Simulation summary

According to HSE06 hybrid DFT, a Ge dopant on a Cu site in copper aluminate [Fddd, No. 70] (sublattice concentration 1/4) has a total spin magnetic moment of the cell of 1 Bohr magnetons.

According to DFT (PBEsol), B3AlNAs2P [Amm2, No. 38] has a polycrystalline transverse sound velocity of 5.053 km/s and a Debye temperature Θ_D from the average sound velocity of 714.2 K.